Calculated properties

v2-sregTM gives a sheet of Hf2Zr3Se7Te3 (Cm) (1 layer) an E_vac − E_CBM of 5.02 eV.
DFT (r2SCAN) gives a (11-20)-oriented surface of ordered Mg₀.₂Cd₀.₄Zn₀.₄Se (No. 160) (6.2-Å-thick slab) an E_vac − E_CBM of 3.71 eV.
HISS+SOC predicts that a (100)-oriented surface of InAlO₃ (No. 62) (10.5-Å-thick slab) has an E_vac − E_CBM of 4.02 eV.
DFT-LDA gives a (110)-oriented surface of K₂Li₂SnTe₄ (No. 42) (4.3-Å-thick slab) an E_vac − E_CBM of 3.88 eV.
DFT-LDA predicts that a (11-20)-oriented surface of CsTlZn₂Sb₂ (No. 164) (4.5-Å-thick slab) has an E_vac − E_CBM of 2.75 eV.
LAK gives a (010)-oriented surface of YO₂ (No. 12) (5.6-Å-thick slab) an E_vac − E_CBM of 1.40 eV.
DFT (PBEsol) gives a (100)-oriented surface of ordered Cd₀.₂₅Hg₀.₅Zn₀.₂₅S (No. 121) (11.5-Å-thick slab) an E_vac − E_CBM of 5.41 eV.
DFT (PBEsol) predicts that a (100)-oriented surface of Sr₂SbBr (No. 141) (9.7-Å-thick slab) has an E_vac − E_CBM of 2.42 eV.